Task: estimate the hybrid DFT (HSE06) result for a neutral Pd vacancy in V6PdAl (space group Pm-3) (32-atom cell, from the pure elements) (remark: doubtful: it includes the strain energy of another functional's geometry).
Answer: defect formation enthalpy ΔH$_{f}$ 4.27 eV

Task: estimate the DFT (LDA) result for a neutral Zn interstitial in MgCdZn2Se4 (space group P3m1) (32-atom cell, from the pure elements) (remark: doubtful: it includes the strain energy of another functional's geometry).
Answer: defect formation enthalpy ΔH$_{f}$ 1.73 eV

Q: What does rVV10 give for a neutral S interstitial in Sb6S2Te7 (space group P-1) (30-atom cell, from the pure elements)?
A: The defect formation enthalpy ΔH$_{f}$ is 0.67 eV.

Q: What does optPBE-vdW give for a neutral P-on-Al antisite ($\mathrm{P_{Al}}$) (next to 3 As and 1 P) in Al$_{3}$GaP$_{2}$As$_{2}$ (space group R3m, rhombohedral) (32-atom host supercell, chemical potentials taken from the elemental phases) (remark: doubtful: it includes the strain energy of another functional's geometry)?
A: The defect formation enthalpy ΔH$_{f}$ is 2.88 eV.

Task: estimate the PET-OMat-S (machine-learned potential) result for a neutral Co-on-Sc antisite in ScCo4Au (space group F-43m) (24-atom cell, from the pure elements).
Answer: defect formation enthalpy ΔH$_{f}$ 2.51 eV

Q: What does PET-MAD-S 1.6 (machine-learned potential) give for a neutral Ge-on-Si antisite ($\mathrm{Ge_{Si}}$) (next to 2 Ge and 2 Si) in ordered Si$_{0.5}$Ge$_{0.5}$ (space group R3, rhombohedral) (32-atom host supercell, Ge-rich regime)?
A: The defect formation enthalpy ΔH$_{f}$ is 0.36 eV.

Task: estimate the DFT (PBEsol) result for a neutral Ca-on-In antisite in CaPd4In2Sn (space group R-3m) (32-atom cell, from the pure elements) (remark: doubtful).
Answer: defect formation enthalpy ΔH$_{f}$ -0.20 eV

Q: What does r2SCAN+SOC give for a neutral Zn monovacancy ($\mathrm{V_{Zn}}$) (8-fold site) in InZn$_{3}$Y$_{4}$ (space group R$\bar{3}$m, rhombohedral) (32-atom host supercell, chemical potentials taken from the elemental phases) (remark: doubtful: it includes the strain energy of another functional's geometry)?
A: The defect formation enthalpy ΔH$_{f}$ is 1.63 eV.